{"compound": "beta-Ga2O3", "system": "Li-In pair (Li_Ga–In_Ga), charge -1, spin 1/2, on the Ga site with 4 O at a mean 1.84 Å and the Ga site with 6 O at a mean 2.00 Å, about C1 symmetry, nucleus: Ga with 6 O at 1.92 to 2.07 Å, 1.98 Å from the atom with the most spin", "method": "DD-PBE0 on HSE06 geometries", "net spin on the atom (in its Voronoi cell) [electrons]": -0.007}
{"compound": "HfZrO4", "space_group": "Pc", "system": "W on Hf's site next to interstitial H, polar orthorhombic phase, Hf and Zr in alternate (001) planes, charge +1, spin 1, about C1 symmetry, nucleus: Hf with 7 O at 2.04 to 2.24 Å, 3.42 Å from the atom with the most spin", "method": "PBEsol on HSE06 geometries", "net spin on the atom (in its Voronoi cell) [electrons]": 0.007}
{"compound": "monoclinic HfO2", "system": "Y-S pair (Y_Hf–S_O), charge 0, spin 1/2, on the O site with 3 Hf at a mean 2.08 Å, about C1 symmetry, nucleus: Hf with 7 O at 2.06 to 2.27 Å and 1 S at 2.76 Å, 2.76 Å from the atom with the most spin", "method": "HSE06 hybrid DFT", "remark": "this charge is never the stable one", "net spin on the atom (in its Voronoi cell) [electrons]": -0.007, "net d spin on the atom (in its PAW sphere) [electrons]": -0.006}
{"compound": "monoclinic ZrO2", "space_group": "P21/c", "system": "Tc on Zr's site, charge -3, spin 1, about C1 symmetry, nucleus: Tc with 4 O at 1.98 to 2.13 Å and 2 Zr at 2.71 to 2.75 Å, part of the defect and with the most spin", "method": "HSE06 hybrid DFT", "remark": "this charge is never the stable one; the ground state is unsure", "net spin on the atom (in its Voronoi cell) [electrons]": 1.869, "net s spin on the atom (in its PAW sphere) [electrons]": 0.010, "net p spin on the atom (in its PAW sphere) [electrons]": 0.003, "net d spin on the atom (in its PAW sphere) [electrons]": 1.686}